First-principles data

| Crystal | Case | Theory | Remark | Result |
|---|---|---|---|---|
| interstitial H in amorphous InGaZnO4 of low density (5.53 g/cm³) | 168-atom sample no. 3 | r2SCAN meta-GGA | a learned potential made the glass; not checked against measurements | mean O-site energy relative to the most stable form identified, over all O sites, +1 charge state 0.84 eV; spread (standard deviation) of the site energies over all O sites, charge state +1 0.36 eV |
| gaseous P(NCO)3 | name: tris(isocyanato)phosphine | binary-encounter-Bethe (BEB) theory on Hartree-Fock orbitals with an ωB97M-V threshold | not checked against measurements | electron-impact ionisation rate coefficient for Maxwellian electrons at kT = 2 eV 1.8e-16 m³/s; electron-impact ionisation rate coefficient for Maxwellian electrons at kT = 3 eV 1.6e-15 m³/s; electron-impact ionisation rate coefficient for Maxwellian electrons at kT = 5 eV 1.2e-14 m³/s; electron-impact ionisation rate coefficient for Maxwellian electrons at kT = 10 eV 7.4e-14 m³/s |
| pair of neutral Sc and W atoms in vacuum | lowest electronic state found, spin-unrestricted | scalar-relativistic r²SCAN | - | net number of unpaired electrons at 1.3 Å 1; net number of unpaired electrons at 1.4 Å 1; net number of unpaired electrons at 1.5 Å 1; net number of unpaired electrons at 1.8 Å 3 |
| free-standing HfO2 slab (parent phase: tetragonal P42/nmc, orientation: (101), cation layers: 5) | indexed on a 3.6 × 3.6 × 5.2 Å cell, with 3 H2O taken up on each face per 45 Å² cell | r²SCAN+rVV10 | not checked against measurements; it may have no barrier to the lower form; only metastable | (d_1,2 − d_bulk)/d_bulk for cation planes numbered from the surface (mean over both sides of the slab) 3.1 %; (d_2,3 − d_bulk)/d_bulk for cation planes numbered from the surface (mean over both sides of the slab) 1.2 % |
| gaseous CH3CBr(CH2)CH3 | - | ωB97M-V//ωB97X-D3(BJ) | not checked against measurements | adiabatic electron affinity (AEA) with the anion as a loose complex of fragments 3.33 eV |
| w-AlN | O_i defect, charge -1, spin 1/2, about Cs symmetry, nucleus: Al with 4 N at 1.91 to 1.96 Å and 1 O at 1.95 Å, 1.91 Å from the atom with the most spin, mean of 2 alike | DD-PBE0 on HSE06 geometries | this charge is never the stable one; the isotropic part lacks core polarization | ²⁷Al isotropic hyperfine coupling constant -11.5 MHz; ²⁷Al dipolar hyperfine coupling b (A_∥ = a_iso + 2b) 2.37 MHz |
| Si36F8O68 model of FSG (SiOF) containing 7 atom % F | reaction Si-F + HCl → Si-Cl + HF of one molecule with one Si-F bond, at one 1.58 Å bond picked for a low transition state, with the attacked Si bonded to F at 1.58, O at 1.61, O at 1.61 and O at 1.61 Å, and the leaving F to 1 Si | transition-state theory on r²SCAN+rVV10 | not checked against measurements; the glass is a bond-switching model; may be several orders of magnitude too high; no tunnelling or back reaction | log10 of the first-order rate constant in s⁻¹ at 25 °C for a molecule adjacent to the bond -18.4; reaction rate per bond at 25 °C in equilibrium with a gas reservoir at 1 bar (log10 of the value in s⁻¹) -19.0 |
| capacitor at V = 0 (film: wurtzite ZnO (0001), both electrodes: NiSi2 (111) with Si termination) | 8 cation planes thick, fluorite-type NiSi2 strained to fit the film, abrupt single-domain model | r²SCAN+rVV10 | the same calculation in HSE06 missed its lab check; carriers spilled into the film in r2SCAN+rVV10, so barriers and fields reflect a pinned band edge, not the interface | n-type Schottky barrier with polarisation pointing away from the interface -0.74 eV; Φ_n (P pointing toward the interface) -0.02 eV; Φ_p (P pointing away from the interface) 1.93 eV; hole barrier height for polarization directed toward the interface 1.20 eV |